DFT results

CrVMoO7 (chromium vanadium molybdenum oxide) [P-1] by r2SCAN+U (remark: without scattering by spins) -> a-axis lattice thermal conductivity κ_lat at 300 K (r2SCAN+U, phonon BTE) 2.88 W/mK, b-axis lattice thermal conductivity κl at T = 300 K from Boltzmann transport theory at the r²SCAN+U level 2.00 W/mK, phonon thermal conductivity in the c direction at 300 K from the BTE with r2SCAN+U force constants 2.24 W/mK, r2SCAN+U Boltzmann-transport lattice thermal conductivity κl along the highest-κ direction at 300 K 2.94 W/mK, orientation-averaged κph at 300 K with all elements monoisotopic (Boltzmann transport, r2SCAN with a Hubbard U correction) 2.38 W/mK
Y5Mo2O12 (yttrium molybdenum oxide) [C2] by r2SCAN+U (remark: without scattering by spins) -> a-axis lattice thermal conductivity κ_lat at 300 K (r2SCAN+U, phonon BTE) 2.23 W/mK, b-axis lattice thermal conductivity κl at T = 300 K from Boltzmann transport theory at the r²SCAN+U level 1.74 W/mK, phonon thermal conductivity in the c direction at 300 K from the BTE with r2SCAN+U force constants 1.92 W/mK, r2SCAN+U Boltzmann-transport lattice thermal conductivity κl along the highest-κ direction at 300 K 2.23 W/mK, orientation-averaged κph at 300 K with all elements monoisotopic (Boltzmann transport, r2SCAN with a Hubbard U correction) 1.96 W/mK
MgCo2Mn2O8 [Imm2] by r2SCAN+U (remark: without scattering by spins) -> a-axis lattice thermal conductivity κ_lat at 300 K (r2SCAN+U, phonon BTE) 42.24 W/mK, b-axis lattice thermal conductivity κl at T = 300 K from Boltzmann transport theory at the r²SCAN+U level 48.46 W/mK, phonon thermal conductivity in the c direction at 300 K from the BTE with r2SCAN+U force constants 41.69 W/mK, r2SCAN+U Boltzmann-transport lattice thermal conductivity κl along the highest-κ direction at 300 K 48.46 W/mK, orientation-averaged κph at 300 K with all elements monoisotopic (Boltzmann transport, r2SCAN with a Hubbard U correction) 44.38 W/mK
HfVO4 (hafnium vanadium oxide) [C2/m] by r2SCAN+U (remark: without scattering by spins) -> a-axis lattice thermal conductivity κ_lat at 300 K (r2SCAN+U, phonon BTE) 6.90 W/mK, b-axis lattice thermal conductivity κl at T = 300 K from Boltzmann transport theory at the r²SCAN+U level 9.78 W/mK, phonon thermal conductivity in the c direction at 300 K from the BTE with r2SCAN+U force constants 6.03 W/mK, r2SCAN+U Boltzmann-transport lattice thermal conductivity κl along the highest-κ direction at 300 K 9.78 W/mK, orientation-averaged κph at 300 K with all elements monoisotopic (Boltzmann transport, r2SCAN with a Hubbard U correction) 7.48 W/mK